{"compound": "K2HSI", "space_group": "#11", "method": "r²SCAN", "CBM effective mass [m_0]": 0.37}
{"compound": "K2CdO2", "space_group": "#139", "method": "PBEsol", "CBM effective mass [m_0]": 0.70}
{"compound": "K2SrI4", "space_group": "#12", "method": "HSE06", "CBM effective mass [m_0]": 0.35}
{"compound": "SnSi5P6", "space_group": "Cm", "method": "r²SCAN", "remark": "doubtful", "CBM effective mass [m_0]": 0.29}